DFT results

Task: estimate the DFT (r2SCAN) result for tetragonal EuSrF4 (space group P4/mmm).
Answer: elongation of the equilibrium morphology 1, flatness of the crystal's equilibrium form 1, surface area fraction of the dominant form on the equilibrium crystal shape 100 %, Wulff-averaged surface energy 0.43 J/m², 5 nm particle formation energy -4.102 eV atom⁻¹ and sphericity of the Wulff shape 0.85